rhombohedral ZnS$_2$C$_2$O$_6$F$_6$ (R-3); DFT (LDA) (remark: doubtful: it includes the strain energy of another functional's geometry); heat of formation: -1.71 eV per atom
tetragonal ScZr$_4$NbSi$_4$ (P4/m); DFT (r2SCAN); density: 5.592 g/cm3; mean nearest-neighbor separation: 2.623 angstrom; lattice constant a: 6.973 angstrom; unit-cell edge length c: 3.757 angstrom; avg. NN distance at the Nb site (4 neighbors): 2.758 angstrom
tetragonal Ti$_3$Ru$_2$Ir (P4/mmm); DFT (PBEsol); DOS near E$_F$ (about ±0.2 eV): 0.602 states/eV per atom; Voigt–Reuss–Hill shear modulus: 91.34 GPa; Young's modulus E in the Hill approximation: 242.8 GPa; c$_{11}$: 330.9 GPa; c$_{12}$: 204.0 GPa; c$_{13}$: 165.2 GPa
trigonal Cd$_5$ZnSe$_2$Te$_4$ (P3m1); DFT (PBEsol); heat of formation: -0.43 eV per atom
rhombohedral CdMn$_2$ZrO$_6$ (R3); DFT (PBEsol); net magnetization: 0.80 μB per atom
monoclinic Tl$_2$Pb$_2$S$_3$ (C2/m), under biaxial strain of -2% in the (001) plane; rVV10; calculated lowest direct bandgap: 0.899 eV
HP-Bi2O3 (P31c), +1.6% biaxial strain in the (0001) plane; hybrid DFT (HSE06); calculated lowest direct bandgap: 2.760 eV; total energy per atom referenced to zero strain: 2.088 meV per atom; mean biaxial stress (tension positive): 1.284 GPa [experiment: unstrained Bi2O3 (β, tetragonal, P-421c): band gap = 2.58 eV]
rhombohedral CdSnGe$_2$O$_6$ (R3); vdW-DF3-opt2 (remark: doubtful: it relaxed to a cell whose proportions differ from the given one's by over 8%); hole effective mass (harmonic mean over directions): 1.236 m_0
monoclinic MgLa$_2$ (C2/c); HISS+SOC; calculated electronic band gap: 0.00 eV
tetragonal NbNi$_2$Si$_2$ (I4/mmm), in the ZrNi$_2$Si$_2$ lattice; DFT (r2SCAN) (remark: without LO-TO splitting); ω$_{max}$(Γ): 508 cm^-1
rhombohedral Mg$_2$Pb$_3$S$_3$Se$_2$ (R-3m); PET-MAD-S 1.6 (machine-learned potential); Voigt–Reuss–Hill shear modulus: 30.31 GPa; Young's modulus E in the Hill approximation: 77.54 GPa; c$_{11}$: 89.99 GPa; c$_{12}$: 37.92 GPa; c$_{13}$: 42.70 GPa; c$_{33}$: 101.3 GPa
HfAgCuIn (F-43m); DFT (LDA); calculated electronic band gap: 0.00 eV
Al3InSe4 (Pm-3m), -0.8% uniaxial strain along [110]; DFT (PBEsol) (remark: doubtful); DOS near E$_F$ (about ±0.2 eV): 0.491 states/eV per atom
rhombohedral KLi$_2$P (R-3m); DFT (PBEsol) (remark: doubtful); static k value: 13.2
LaYGaSi (F-43m); HSE12 (remark: without LO-TO splitting); ω$_{max}$(Γ): 206 cm^-1
CuAl2-type CuIn$_2$; optB86b-vdW; heat of formation: 0.01 eV per atom